* fluorine-terminated silicon (111) with one Si-F bond per top-layer atom, etch step (*Si)3SiF + MeOH(g) → (*Si)3Si(OCH3) + HF(g) (MeOH replacing F), simulation cell of 1.15 nm²: HSE06-D3(BJ)//r²SCAN+rVV10 (remark: its k-points omit Γ, so the gap may be too wide) lowest unoccupied level of the slab (after the step, with any gaseous product gone, relative to vacuum) -4.95 eV